Simulation summary

1. BaGa2Si2O8 (C2/c), Mg on Ga's site, site 8f at 0.13 0.43 0.89, in the growth that favours it most: r2SCAN with HSE06 band edges (remark: further charges may be stable) formation energy with Fermi level in mid gap 0.81 eV
2. Ba2LaBiO6 (C2/m), Zr on La's site, in the growth that favours it most: r2SCAN with HSE06 band edges formation energy with Fermi level in mid gap 0.10 eV
3. tetragonal Hf$_{2}$ON$_{2}$ (I4/mmm, no. 139), Nb on the Hf site, growth conditions most conducive to defect formation: r2SCAN with HSE06 band edges (remark: further charges may be stable) formation energy with Fermi level in mid gap 0.20 eV
4. monoclinic antimony phosphate (P2$_{1}$/m, no. 11), N on the O site, 2e site at (0.83, 0.25, 0.33), most favorable growth conditions for the defect: r2SCAN+rVV10 with HSE06 band edges formation energy with Fermi level in mid gap 1.44 eV
5. tetragonal BaZrN$_{2}$ (P4/nmm, no. 129), Nb on the Zr site, growth conditions most conducive to defect formation: r2SCAN with HSE06 band edges (remark: further charges may be stable) formation energy with Fermi level in mid gap -0.55 eV
6. wolframite indium niobate, native In interstitial, growth conditions most conducive to defect formation: r2SCAN with HSE06 band edges (remark: further charges may be stable) formation energy with Fermi level in mid gap 0.63 eV
7. double perovskite tricalcium tungstate, native Ca interstitial, growth conditions most conducive to defect formation: r2SCAN with HSE06 band edges (remark: further charges may be stable) formation energy with Fermi level in mid gap 0.97 eV
8. rhombohedral ordered Ba$_{0.5}$Sr$_{0.5}$O (R$\bar{3}$m, no. 166), interstitial H atom, growth conditions most conducive to defect formation: r2SCAN with HSE06 band edges formation energy with Fermi level in mid gap 0.40 eV